bare Mo(110), Cl atom (in ClMoO; bonded to Mo, and to Mo of the surface) of reacted MoOCl4 (split into ClMoO (on Mo) and 3 × Cl (on Mo)), coverage 0.89 per nm² by r2SCAN+rVV10 (remark: other products may be lower) → interatomic distance between bonded Cl and Mo atoms 2.38 Å, adsorbate–surface Cl–Mo bond length 2.56 Å, z − z(top heavy atom of the adsorbate-free surface) 2.7 Å
NiSi(010) (clean surface, Pnma indexing, b = shortest axis), Cl atom (in Cl3MoO; bonded to Mo) of reacted MoOCl4 (split into Cl3MoO (on Ni and Si) and Cl (on Si)), surface coverage 0.89 nm⁻² by r2SCAN+rVV10 (remark: the thin slab distorts; the surface is metastable, as it has a lower form; other products may be lower) → interatomic distance between bonded Cl and Mo atoms 2.25 Å, z − z(top heavy atom of the adsorbate-free surface) 4.0 Å